When the point defect Fe_Ni (4-fold site) in Ga4Ni3RhY2 (space group C222) (site fraction 1/9) is calculated with SevenNet-l3i5 (machine-learned potential), the ΔE_sub is 0.68 eV.
When Nb substituting for Fe in FePt3 (space group P4/mmm) (1 in 8) is calculated with r2SCAN meta-GGA, the ΔE_sub is -1.93 eV.
We ran PET-OMat-S (machine-learned potential) on the point defect Ta_Ti in delta′-dititanium nitride (site fraction 1/20) and found that its ΔE_sub is 0.75 eV.
When the point defect Nb_W in Cr2VW (space group P4/mmm) (site fraction 1/8) is calculated with PET-MAD-S 1.6 (machine-learned potential), the ΔE_sub is 0.34 eV.
When the point defect Hf_Zr in GeNi2SbZr2 (space group Fdd2) (site fraction 1/8) is calculated with PET-MAD-S 1.6 (machine-learned potential), the ΔE_sub is 0.27 eV.
We ran r2SCAN meta-GGA on the point defect Cl_F (next to 1 Fe and 2 Mg) in F4FeMg (space group C2/c) (site fraction 1/16) and found that its ΔE_sub is 2.92 eV.
We ran SevenNet-l3i5 (machine-learned potential) on the point defect Cl_N in BaNPd (space group P4_2/mmc) (site fraction 1/8) (remark: doubtful) and found that its ΔE_sub is -1.17 eV.
We ran GGA-PBEsol on the point defect Sn_Bi in BiKO2 (space group C2/c) (site fraction 1/8) and found that its ΔE_sub is 0.14 eV.
We ran SevenNet-0+D3(BJ) (machine-learned potential) on F substituting for O in α-PbO2 (space group Pbcn) (1 in 16) and found that its ΔE_sub is -1.94 eV.
We ran HSE06 hybrid DFT on the point defect Sn_Al (9-fold site) in Al5La3Ni (space group P31m) (site fraction 1/15) (remark: doubtful: it includes the strain energy of another functional's geometry) and found that its ΔE_sub is -0.69 eV.
We ran optB88-vdW on As substituting for Te (site 2 of 4) in Cd7Se3Te4 (space group P1) (1 in 8) (remark: doubtful: it includes the strain energy of another functional's geometry) and found that its ΔE_sub is 1.36 eV.
When Mg substituting for Ag (10-fold site) in LaAg9Zn3 (space group P-1) (1 in 18) is calculated with N12 (remark: doubtful: it includes the strain energy of another functional's geometry), the ΔE_sub is -0.17 eV.
We ran SOGGA11 on the point defect Ag_Ru in Al5Rh4Ru (space group P4/mmm) (site fraction 1/4) (remark: doubtful: it includes the strain energy of another functional's geometry) and found that its ΔE_sub is 1.53 eV.
We ran AM05 on the point defect Sb_Bi in alpha-BiLi (site fraction 1/16) (remark: doubtful: it includes the strain energy of another functional's geometry) and found that its ΔE_sub is 0.00 eV.
When the point defect Al_Ga in AgGaMg2Te4 (space group I-42m) (site fraction 1/4) is calculated with r2SCAN meta-GGA, the ΔE_sub is -0.46 eV.
We ran GGA-PBEsol on the point defect Ag_Mg (site 3 of 3) in ordered BaMg2Sn1.5Ge0.5 (space group C222) (site fraction 1/12) and found that its ΔE_sub is 0.29 eV.